Compound  Symmetry  Method  Elastic constant C33 [GPa]  Elastic constant C44 [GPa]
GeSi<sub>2</sub>C<sub>3</sub>  P3m1  PBE  489.9  149.2